We ran HSE06 on Pt on the Ga site (Pt(Ga)) in zinc blende GaAs (charge 0, spin 3/2, about Td symmetry, nucleus: Pt with 4 As at 2.44 Å, part of the defect and with the most spin) (remark: transition-metal guests' couplings missed their lab check; the ground state is unsure; much of the isotropic part may be the PAW potential's error; the orbital term is left out, and may be large) and found that its principal ¹⁹⁵Pt hyperfine value (smallest in size) is -479 MHz, its principal ¹⁹⁵Pt hyperfine value (middle in size) is -479 MHz, its principal ¹⁹⁵Pt hyperfine value (largest in size) is -479 MHz and its core-polarization part of the isotropic ¹⁹⁵Pt hyperfine coupling is -434 MHz.